When TlAgAl2F8 (space group I4/mmm) is calculated with HSE06 (remark: doubtful: it includes the strain energy of another functional's geometry), the ΔH_mix relative to TlAlF4 (P4/mmm) and AgAlF4 (P4/mmm) is 0.166 meV atom⁻¹.